Computed values

Calculations on NiAs-type ScTe with r2SCAN+rVV10 yield a volume of 25.4 Å³ per atom.
With r²SCAN, we obtain for YGa3 in P63/mmc a shear modulus of 46 GPa and a Young's modulus of 116 GPa.
When GeS (Pnma) is measured, the bulk modulus is 40.7 GPa (alpha-SnS type). Calculations on orthorhombic GeS in Pnma with r2SCAN+rVV10 yield a bulk modulus of 31 GPa.
Calculations on Cu3VO6 in Cmc21, No. 36 with HSE (remark: with a line 95% as strong at 632 cm⁻¹) yield a frequency of the strongest infrared line in HSE06 of 919 cm⁻¹.
With r²SCAN, we obtain for Sr3SiO(121) surface in Pnma, No. 62 a surface energy of 0.70 J/m².
With r2SCAN, from the Fermi surface, we obtain for Ba4AlSi3 in Amm2, No. 38 a mean plasma frequency of 1.60 eV.
With the Bethe-Salpeter equation for an X-ray absorption spectrum (on r2SCAN's bands), we obtain for α-Li3BN2 a cross-section at the first peak of the N K edge by the Bethe-Salpeter equation of 3.71 Mb.
With r2SCAN+rVV10, we obtain for LiMgVO4 in Cmcm, No. 63 a density of 3.27 g/cm³, an energy above competing phases of -5 meV/atom and a cohesive energy of 5.59 eV/atom.